NaSn2As2 (R-3m), (0001) biaxial strain, ε∥ = +1.5%, ε⊥ = 0 by r2SCAN meta-GGA → DOS within ~0.2 eV of EF 0.316 states/eV per atom, strain energy per atom 4.432 meV/atom, average in-plane stress (tensile positive) 1.763 GPa
Cr3Fe3Ir2 (P-6m2) by RPBE → DOS within ~0.2 eV of EF 0.998 states/eV per atom